Within r2SCAN+rVV10, SiH2Cl2 on the clean (001) surface of tetragonal β-Mo2N-type W2N (coverage 0.68 per nm², reacted: split into SiCl (on W), 2 × H (on W) and Cl (on W), 2 Si-H and 1 Si-Cl bonds opened) (remark: this method missed its lab check; the surface is metastable, as it has a lower form; other products may be lower) is found to have a reactive adsorption energy from the gas (negative if exothermic) of -4.77 eV. Within r2SCAN+rVV10, adsorbed WF6 on a bare β-Si3N4 (10-10) surface (coverage 0.76 per nm², reacted: split into WF4 (on N) and 2 × F (on Si), 2 W-F bonds opened) (remark: not checked against measurements; other products may be lower) is found to have a reactive adsorption energy from the gas (negative if exothermic) of -7.28 eV. Within r2SCAN+rVV10, O3 adsorbed on Co(0001), with a full layer of H in fcc hollows (coverage 1.19 per nm², reacted: split into O2H (with H from the surface, on Co) and O (on Co), 1 O-O bond opened) (remark: not checked against measurements; other products may be lower) is found to have a reactive adsorption energy from the gas (negative if exothermic) of -4.09 eV. O3 on (2×2)-reconstructed GaAs(100) terminated in As–S bonded pairs (coverage 0.78 per nm², reacted: split into 3 × O (on As and Ga), 2 O-O bonds opened) was studied in RPBE-D3//r2SCAN+rVV10 (remark: not checked against measurements; other products may be lower), where its reactive adsorption energy from the gas (negative if exothermic) equals -6.24 eV. Within r2SCAN+rVV10, pyridine adsorbed on Pt(111), with a quarter layer of O in fcc hollows (2×2) (coverage 0.94 per nm², reacted: split into C5H4N (on O and Pt) and H (on Pt), 1 C-H bond opened) (remark: not checked against measurements; other products may be lower) is found to have a reactive adsorption energy from the gas (negative if exothermic) of -2.31 eV. clean InAs(110) with adsorbed HBr (coverage 0.64 per nm², reacted: split into Br (on In) and H (on As), 1 Br-H bond opened) was studied in RPBE-D3//r2SCAN+rVV10 (remark: the same calculation in r2SCAN+rVV10 missed its lab check; other products may be lower), where its reactive adsorption energy from the gas (negative if exothermic) equals -1.10 eV. H2 adsorbed on bare rutile-phase SnO2(110) (coverage 0.78 per nm², reacted: split into H (on O) and H (on Sn), 1 H-H bond opened) was studied in r2SCAN+rVV10 (remark: depends on the slab's thickness; other products may be lower), where its reactive adsorption energy from the gas (negative if exothermic) equals -1.33 eV. Within rev-vdW-DF2//r2SCAN+rVV10, XeF2 on the 2×1 Ge(100) surface, each dimer half OH- and half H-terminated, with the OH ends all on one side of the row (coverage 0.78 per nm², reacted: split into Xe (unbound) and 2 × F (on Ge), 2 Xe-F bonds opened) (remark: not checked against measurements; other products may be lower) is found to have a reactive adsorption energy from the gas (negative if exothermic) of -5.03 eV. XeF2 adsorbed on hydroxylated wurtzite ZnO(0001), with 5.6 bridging OH per nm² (coverage 0.92 per nm², reacted: split into Xe (unbound) and 2 × F (on Zn), 2 Xe-F bonds opened) was studied in r2SCAN+rVV10 (remark: not checked against measurements; the slab has an unscreened polarization field; other products may be lower), where its reactive adsorption energy from the gas (negative if exothermic) equals -3.04 eV. Within rev-vdW-DF2, GaMe3 adsorbed on bare WC(0001), ending in W (coverage 1.14 per nm², reacted: split into GaC2H4 (on W), CH3 (on W) and 2 × H (on W), 1 Ga-C and 2 C-H bonds opened) (remark: the same calculation in r2SCAN+rVV10 missed its lab check; other products may be lower) is found to have a reactive adsorption energy from the gas (negative if exothermic) of -4.07 eV. InMe3 adsorbed on bare 4H-SiC(11-20) (coverage 0.93 per nm², reacted: split into InCH3 (on C and Si), CH3 (on Si) and CH3 (on C), 2 In-C bonds opened) was studied in r2SCAN+rVV10 (remark: this method missed its lab check; other products may be lower), where its reactive adsorption energy from the gas (negative if exothermic) equals -5.30 eV. HBr on the SrO-terminated, hydroxylated tetragonal SrTiO3(001) surface (3.3 nm⁻² OH bridging two Sr atoms, 3.3 nm⁻² lattice OH) (coverage 0.83 per nm², reacted: split into Br (on Sr) and H (on O), 1 Br-H bond opened) was studied in ωB97M-V//r2SCAN+rVV10 (remark: not checked against measurements; the real surface's reconstruction is left out; the surface is metastable, as it has a lower form; other products may be lower), where its reactive adsorption energy from the gas (negative if exothermic) equals -2.31 eV. Within RPBE, methanol on clean Nb(110) (coverage 0.81 per nm², reacted: split into CH3O (on Nb) and H (on Nb), 1 O-H bond opened) (remark: the same calculation in r2SCAN+rVV10 missed its lab check; other products may be lower) is found to have a reactive adsorption energy from the gas (negative if exothermic) of -1.83 eV. Within rev-vdW-DF2//r2SCAN+rVV10, atomic N adsorbed on zinc-blende ZnS(110), with one H2S for each top Zn, a third of them split into SH and H (coverage 0.82 per nm², reacted: NSH2 (with H2S from the surface, on Zn)) (remark: not checked against measurements; the surface is metastable, as it has a lower form; other products may be lower) is found to have a reactive adsorption energy from the gas (negative if exothermic) of -3.69 eV. adsorbed XeF2 on a bare β-Ga2O3 (010) surface (coverage 0.73 per nm², reacted: split into Xe (unbound) and 2 × F (on Ga), 2 Xe-F bonds opened) was studied in r2SCAN+rVV10 (remark: not checked against measurements; the surface is metastable, as it has a lower form; other products may be lower), where its reactive adsorption energy from the gas (negative if exothermic) equals -4.62 eV. Within HSE06-D3//r2SCAN+rVV10, CF2 on AlN(0001) where there are three F to every four outermost Al atoms (coverage 1.00 per nm², reacted: split into C (on Al and N) and 2 × F (on Al), 2 C-F bonds opened) (remark: not checked against measurements; the slab has an unscreened polarization field; other products may be lower) is found to have a reactive adsorption energy from the gas (negative if exothermic) of -4.46 eV. Within HSE06-D3//r2SCAN+rVV10, acetic acid adsorbed on bare Si(111), with adatoms and rest atoms (2×2) (coverage 0.65 per nm², reacted: 1 of its O on 1 Si, 1 of its C on 1 Si, inserted into a surface bond, and in the surface 1 Si-Si bond opened) (remark: the same calculation in r2SCAN+rVV10 missed its lab check; other products may be lower) is found to have a reactive adsorption energy from the gas (negative if exothermic) of -1.51 eV. Within rev-vdW-DF2//r2SCAN+rVV10, O2/monolayer MoSe2, freestanding (coverage 0.66 per nm², reacted: split into O (on Mo) and SeO (with Se from the surface, unbound), 1 O-O bond opened) (remark: not checked against measurements; other products may be lower) is found to have a reactive adsorption energy from the gas (negative if exothermic) of -1.36 eV. Mg(C5H5)2/Pd(111) (clean surface) (coverage 0.95 per nm², reacted: split into MgC5H5 (on Pd) and C5H5 (on Pd), 5 Mg-C bonds opened) was studied in rev-vdW-DF2 (remark: the same calculation in r2SCAN+rVV10 missed its lab check), where its reactive adsorption energy from the gas (negative if exothermic) equals -3.25 eV. acetylacetone (enol) adsorbed on bare anatase TiO2(001) (coverage 0.78 per nm², reacted: split into C5H7O2 (on O and Ti) and H (on O), 1 O-H bond opened) was studied in ωB97M-V//r2SCAN+rVV10 (remark: the real surface's reconstruction is left out; the surface is metastable, as it has a lower form; other products may be lower), where its reactive adsorption energy from the gas (negative if exothermic) equals -3.20 eV. Within RPBE-D3//r2SCAN+rVV10, SiH(NMe2)3 adsorbed on bare monoclinic HfO2(001) (coverage 0.95 per nm², reacted: split into SiC4H13N2 (on Hf and O) and C2H6N (on Hf), 1 Si-N bond opened) (remark: not checked against measurements; the surface is metastable, as it has a lower form; other products may be lower) is found to have a reactive adsorption energy from the gas (negative if exothermic) of -2.63 eV. AlMe2(OiPr) adsorbed on bare TiN(111), ending in Ti (coverage 1.08 per nm², reacted: split into AlC5H12O (on Ti) and H (on Ti), 1 C-H bond opened) was studied in rev-vdW-DF2 (remark: the same calculation in r2SCAN+rVV10 missed its lab check; counts from the monomer, though the vapour can be largely dimers; other products may be lower), where its reactive adsorption energy from the gas (negative if exothermic) equals -5.00 eV. atomic N adsorbed on InP(100)-(2×2), ending in P dimers with one H each (coverage 0.72 per nm², reacted: NH (with H from the surface, on In and P)) was studied in HSE06-D3//r2SCAN+rVV10 (remark: not checked against measurements; other products may be lower), where its reactive adsorption energy from the gas (negative if exothermic) equals -4.13 eV. SiH3(NMe2) adsorbed on bare monoclinic ZrO2(001) (coverage 0.93 per nm², reacted: split into SiC2H8N (on O and Zr) and H (on Zr), 1 Si-H bond opened) was studied in rev-vdW-DF2//r2SCAN+rVV10 (remark: not checked against measurements; the surface is metastable, as it has a lower form; other products may be lower), where its reactive adsorption energy from the gas (negative if exothermic) equals -2.35 eV.